In2GaB2AlAs6 (Cm)
functional: optB88-vdW
mixing enthalpy with respect to Cm In2Ga3AlAs6 and Cm In2B3AlAs6: -10.83 meV atom⁻¹